Calculated properties

HISS gives Nb<sub>2</sub>AsP (Imm2) a computed E<sub>gap</sub> of 0.00 eV.
PET-OMat-S+D3(BJ) (machine-learned potential) gives H2GaBr5 (P1) a ΔE<sub>f</sub> of -0.76 eV/atom.
MACE-MPA-0 (machine-learned potential) gives In<sub>3</sub>Ga<sub>2</sub>P<sub>3</sub>Sb<sub>2</sub> (R3m) a ΔE<sub>f</sub> of -0.14 eV/atom.
rev-vdW-DF2 gives La2YF3Br6 (C2/m) (remark: doubtful) a reciprocal of the direction-averaged inverse hole effective mass of 1.837 m_e.
HSE predicts that InAl<sub>3</sub>N<sub>4</sub> (R3m) (+3.6% biaxial strain in the (0001) plane) has a computed lowest direct bandgap of 2.535 eV.
DFT-LDA gives Zr<sub>2</sub>Zn<sub>3</sub>In (Pmm2) a ΔE<sub>f</sub> of -0.35 eV/atom.
PET-OMat-S (machine-learned potential) gives In<sub>3</sub>Ga<sub>2</sub>B<sub>2</sub>P<sub>7</sub> (R3m) a Hill shear modulus of 38.85 GPa, an isotropic Young's modulus in the Voigt–Reuss–Hill (VRH) scheme of 99.17 GPa, a C<sub>11</sub> of 112.3 GPa, a C<sub>12</sub> of 51.15 GPa, a C<sub>13</sub> of 41.15 GPa and a C<sub>33</sub> of 184.2 GPa.
SCAN predicts that Hf<sub>2</sub>CrN<sub>3</sub> (Immm) has a D(E) averaged from about 0.2 eV below to about 0.2 eV above E<sub>F</sub> of 0.244 states/eV per atom, a spin polarisation in the vicinity of the Fermi level of -14.77 % and a maximum local spin moment of 2.844 Bohr magnetons.
PET-MAD-S 1.6+D3(BJ) (machine-learned potential) gives Mg<sub>2</sub>CdZn<sub>2</sub>S<sub>5</sub> (I-4m2) (+3% biaxial strain in the (001) plane) an E<sub>strain</sub> of 7.401 meV atom⁻¹ and a mean biaxial stress (tension positive) of 1.772 GPa.
r²SCAN predicts that SrRhSi (P4/nmm) has a lowest zone-center optical phonon frequency (negative if imaginary) of 90.19 cm^-1.
PET-OMAD-S (machine-learned potential) gives TiPd<sub>2</sub>Zn (I4/mmm) a Hill shear modulus of 58.19 GPa, an isotropic Young's modulus in the Voigt–Reuss–Hill (VRH) scheme of 155.5 GPa, a C<sub>11</sub> of 192.6 GPa, a C<sub>12</sub> of 138.6 GPa, a C<sub>13</sub> of 136.5 GPa and a C<sub>33</sub> of 216.3 GPa.
r²SCAN predicts that CoNiCuAl<sub>3</sub> (P3m1) (-0.8% biaxial strain in the (11-20) plane) has an electrical resistivity at 300 K of 8.2 μΩ-cm.
HSE06+D3 gives MgS (P4/nmm) a computed E<sub>gap</sub> of 3.75 eV.
GGA-PBEsol predicts that hexagonal BaBr<sub>2</sub> (P-62m) (+3% uniaxial strain along [1-100]) has a lowest zone-center optical phonon frequency (negative if imaginary) of 38.97 cm^-1, a relative permittivity ε<sub>r</sub> (electronic contribution, averaged over directions) of 3.873 and a n<sub>∞</sub> (orientational average) of 1.968. In experiments on unstrained BaBr2 (Pnma), the refractive index is 1.793 (at 589 nm).
AM05 predicts that wurtzite-derived Mg2SbN3 (Cmc21) has a computed E<sub>gap</sub> of 1.54 eV.
GGA-PBEsol gives CdMgSeTe (I2<sub>1</sub>2<sub>1</sub>2<sub>1</sub>) a computed lowest direct bandgap of 1.225 eV.
AM05 gives SrAgZn<sub>2</sub>In (Imm2) a ΔE<sub>f</sub> of -0.18 eV/atom.
HSE predicts that InAlP2 (P-4m2) (at 1 GPa) has a volume of 22.7 Å^3/atom.
r²SCAN+SOC gives La<sub>2</sub>CdSi (Pmmm) (remark: doubtful) a mean magnitude of the group velocity on the Fermi surface of 2.861 10⁵ m/s.
PBE0 predicts that Cu2InAlS4 (I-42m) has a computed lowest direct bandgap of 2.492 eV.
r²SCAN gives CuHg<sub>2</sub>InTe<sub>4</sub> (I-42m) (remark: without LO-TO splitting) an ω<sub>max</sub>(Γ) of 161 cm^-1.
SevenNet-l3i5 (machine-learned potential) predicts that ScZrAl (P4/nmm) has a C<sub>44</sub> of 30.11 GPa, a polycrystalline Poisson's ratio ν (Hill average) of 0.383, an aggregate compressional wave velocity V<sub>P</sub> of 4.851 km s⁻¹, a S-wave velocity of the polycrystalline material of 2.111 km s⁻¹ and a Debye temperature from elastic constants of 256.5 K.
AM05 predicts that Cs4CuAu2Ag (Pmm2) has a ΔE<sub>f</sub> of -0.01 eV/atom.
rev-vdW-DF2 gives Pt<sub>2</sub>SeS (Fmmm) (-2.25% uniaxial strain along [100]) an E<sub>strain</sub> of 3.755 meV atom⁻¹ and a σ<sub>uniaxial</sub> (tensile > 0) of -2.649 GPa.
PBEsol+DMFT predicts that MnPtNi4 (Cmmm) (+1.5% uniaxial strain along [100]) has a largest long-lived d-shell local moment in the paramagnetic state of 3.706 Bohr magnetons and a largest instantaneous d-electron local moment of 3.844 Bohr magnetons.
PET-OMat-S (machine-learned potential) gives Ti<sub>2</sub>NbZn (I4/mmm) a lowest zone-center optical phonon frequency (negative if imaginary) of 165.2 cm^-1.
PBEsol+D3(BJ)+U predicts that Mg2CdZnO4 (I-42m) has a reciprocal of the direction-averaged inverse hole effective mass of 0.718 m_e.
DFT-LDA predicts that CsNaC<sub>2</sub> (Pmmn) has a volume of 21.2 Å^3/atom.
GGA-PBEsol gives ScInN<sub>2</sub> (Pmmn) (-2% uniaxial strain along [001]) a computed lowest direct bandgap of 2.117 eV.
DFT-LDA predicts that Tl2HSBr (P4mm) (on the lattice of Tl2HSI) (remark: without LO-TO splitting) has an ω<sub>max</sub>(Γ) of 2488 cm^-1.
r²SCAN predicts that Sc<sub>5</sub>GaN<sub>6</sub> (Pmmm) (remark: doubtful) has a m<sub>e</sub>* of 0.28 m_e.
GGA-PBEsol gives rhombohedral Zn4KP3 (R-3m, no. 166) a ΔE<sub>f</sub> of -0.29 eV/atom.